Calculated properties

| crystal | symmetry | theory | strong-absorption onset (α = 10 μm⁻¹) [eV] | reflectance at 589 nm [%] | RI at 589 nm | extinction coefficient k at 589 nm | RI at 193 nm | extinction coefficient k at 193 nm |
|---|---|---|---|---|---|---|---|---|
| triclinic Fe2Si7GeAs3P5 | P1 | hybrid DFT (HSE06) | 2.619 | 38.50 | 4.270 | 0.010 | 2.167 | 3.396 |
| tetragonal Ti2PbSnO6 | I4mm | hybrid DFT (HSE06) | 3.697 | 15.94 | 2.329 | 0.000 | 2.715 | 0.975 |